Simulation summary

Within PBEsol, In2GaAlS6 (space group R3, No. 146) (ordering with R3 symmetry, 25% of pairs unlike) is found to have a lattice constant a of 6.306 Å, a lattice constant c of 17.12 Å, a density of 4.384 g/cm³ and a mean distance to the nearest neighbour of 2.431 Å.